{"formula": "MnTaVO6", "sg": "P-31c", "xc": "r²SCAN+U", "site-averaged Mn spin moment (incl. induced contributions) [Bohr magnetons]": 5}
{"formula": "RbFe2Cl6", "sg": "C2", "xc": "r²SCAN+U+rVV10", "electron density-of-states effective mass [m₀]": 9.9, "effective density of states in the conduction band at 300 K [per cm³]": 7.8e+20, "energy of the next same-spin conduction band above the lowest conduction band [eV]": 0.00, "valence-band hole effective mass [m₀]": 18, "effective hole mass for density of states calculations [m₀]": 11, "effective density of states for holes at T = 300 K [per cm³]": 9.3e+20}